Simulation summary

| Formula | Theory | Shortest distance across [Å] | Interface dipole [eV] |
|---|---|---|---|
| AlGaN₂ (010) [wurtzite (10-10)] with a MgAg (100) overlayer | r2SCAN+rVV10 | 2.29 | -0.72 |